Computed values

Formula & Symmetry & Case & Functional & Remark & Surface energy σ [J m⁻²] & experiment \\
\hline
Sn₂Si₃C₂Ge₃ & R3m & (11-20)-oriented surface, 7.4-Å-thick slab & LDA & - & 0.72 & - \\
Be₂YN₂Br & P-6m2 & (11-20)-oriented surface, 9.4-Å-thick slab & PBE & doubtful: the cells may differ in a second way, such as a distortion that only some of them made, so their differences needn't come from the stated change & -1.02 & - \\
L12 NbRu3 & Pm-3m & (111) surface, 9.0 Å film & MACE-MPA-0 (machine-learned potential) & - & 2.19 & - \\
cubic niobium carbide & - & (001)-oriented surface, 13.4-Å-thick slab & PBEsol & doubtful: it includes the strain energy of another functional's geometry & 1.68 & NbC (Fm-3m): mean surface energy = 2.35 J/m² \\
Pt2Ni & P-3m1 & (0001) surface, 6.5 Å film & PBEsol & - & 1.43 & - \\
barium silver sulfide (BaAg₂S₂) & P-3m1 & (11-20)-oriented surface, 8.6-Å-thick slab & MACE-MPA-0 (machine-learned potential) & - & 0.40 & - \\
KCaCO3F & P-6m2 & (11-20) surface, 12.9 Å film & LDA & doubtful: it includes the strain energy of another functional's geometry & 0.63 & - \\
rutile HfO2 & P42/mnm & (001) surface, 11.3 Å film & PBE & - & 1.88 & - \\
baddeleyite-type titanium dioxide & P2₁/c & (001)-oriented surface, 7.4-Å-thick slab & LDA+U & doubtful: it includes the strain energy of another functional's geometry & 1.57 & TiO2 (rutile, P42/mnm): mean surface energy = 2.2 J/m² (surface enthalpy) \\
rock-salt TiC & Fm-3m & (001) surface, 10.7 Å film & LDA & doubtful: it includes the strain energy of another functional's geometry & 2.09 & TiC (Fm-3m): mean surface energy = 1.19 J/m² (face) \\
Ta₂Nb₂CN₃ & P3m1 & (11-20)-oriented surface, 4.5-Å-thick slab & r2SCAN & doubtful: it includes the strain energy of another functional's geometry & 3.16 & - \\
calcium zinc antimonide (CaZn₂Sb₂) & P-3m1 & (11-20)-oriented surface, 8.8-Å-thick slab & PET-OMat-S (machine-learned potential) & - & 0.41 & - \\